{"formula": "As3NiRh4Y2", "sg": "No. 115", "xc": "r²SCAN", "mean atomic volume [Å³ per atom]": 17}
{"formula": "K3PrTe6Y2", "sg": "No. 12", "xc": "HSE06", "remark": "4f levels left out", "theoretical energy band gap [eV]": 1.9}